Computed values

Crystal; Case; Theory; Remark; BDE(0 K) [eV]
reaction PtO(OH)(g) → Pt(OH)(g) + O(g); -; ωB97M-V//ωB97X-D3(BJ); not checked against measurements; 4.11
the gas-phase dissociation NbFCl2 → NbCl2 + F; -; PBE0-D3(BJ)//ωB97X-D3(BJ); not checked against measurements; 5.73
the gas-phase dissociation ZnCl(OEt) → Zn(OEt) + Cl; -; PBE0-D3(BJ)//ωB97X-D3(BJ); not checked against measurements; 4.42
gas-phase dissociation nBuOH → CH3CH2CH2CH2O + H; parent molecule: 1-butanol; CCSD(T)//ωB97X-D3(BJ); not checked against measurements; 4.43
gas-phase dissociation HfH(NMe2)3 → Hf(NMe2)3 + H; -; B2GP-PLYP-D3(BJ)//ωB97X-D3(BJ); not checked against measurements; 3.51
gas-phase dissociation RhCp(PMe3) → Rh(PMe3) + Cp; -; r2SCAN-D4//ωB97X-D3(BJ); "not checked against measurements; a ground state's spin is unsure"; 3.06
the gas-phase dissociation GeHBr3 → GeBr3 + H; -; r2SCAN-D4//ωB97X-D3(BJ); not checked against measurements; 2.98
the gas-phase dissociation Mo(NtBu)2Cl2 → Mo(NtBu)Cl2 + NtBu; -; B2GP-PLYP-D3(BJ)//ωB97X-D3(BJ); "not checked against measurements; the double hybrid and the other functionals disagree"; 5.14
reaction SnCl3Br(g) → SnCl2Br(g) + Cl(g); -; r2SCAN-D4//ωB97X-D3(BJ); not checked against measurements; 3.44
the gas-phase dissociation OEt → MeCHO + H; parent molecule: ethoxyl radical; PBE0-D3(BJ)//ωB97X-D3(BJ); "not checked against measurements; a structure keeps a stray imaginary mode"; 0.81
the gas-phase dissociation Ca(OH) → Ca + OH; -; PBE0-D3(BJ)//ωB97X-D3(BJ); not checked against measurements; 4.08
ZnCl(OCH2CF3) → ZnCl + OCH2CF3 (gas phase); -; PBE0-D3(BJ)//ωB97X-D3(BJ); not checked against measurements; 3.51